formula, symmetry, system, theory, CO2 adsorption energy ΔE_ads in the molecular state from r2SCAN [eV]
(110) Sn2Cu9Y surface, "P4/mbm, No. 127", -, r²SCAN, -0.74
(10-11) Al5Zn12La2 surface, "R-3m, No. 166", -, r²SCAN, -1.03
(101) Cu2GeSe2S surface, "Imm2, No. 44", -, r²SCAN, -0.12
SC16 GaAs, Pa-3, (111) surface, r²SCAN, -0.14
(10-11) Chevrel-phase Mo3S4 surface, -, -, r²SCAN, -0.41
(100) Ni21Ca2B6 surface, "Fm-3m, No. 225", -, r²SCAN, -1.90
LaCu2Sn2, P4/nmm, (112) surface, r²SCAN, -1.09
(100) rock salt SnSe surface, "Fm-3m, No. 225", -, r²SCAN, -0.11